DFT results

At the PBEsol level, Al5InGa2N6As2 (Imm2, No. 44) shows an energy of formation of -0.6 eV per atom.
According to optB88-vdW, NbVN2 (Pmm2, No. 25) (remark: doubtful: it includes the strain energy of another functional's geometry) has an energy of formation of -1.4 eV per atom.
At the PBE level, ZnCd3O4 (P-43m, No. 215) shows an energy of formation of -1.1 eV per atom.
According to r2SCAN, InGaAlBP4 (Cm, No. 8) (remark: doubtful: it includes the strain energy of another functional's geometry) has an energy of formation of -0.3 eV per atom.
At the optB88-vdW level, Ge3C (P3m1) (remark: doubtful: it includes the strain energy of another functional's geometry) shows an energy of formation of 0.6 eV per atom.
According to PBE+D3(BJ), a sheet of B4N3P (R-3m) (1 layer) has an energy of formation of -0.7 eV per atom.
According to PBE, MnCo2ZnF8 (Pm, No. 6) has an energy of formation of -2.0 eV per atom.
At the PBEsol+D3(BJ) level, HgZnF4 (Cmmm, No. 65) shows an energy of formation of -1.9 eV per atom.